DFT results

Within DFT (PBE), NiAs-type CrSb (remark: without LO-TO splitting) is found to have a highest zone-center phonon of 257 cm⁻¹.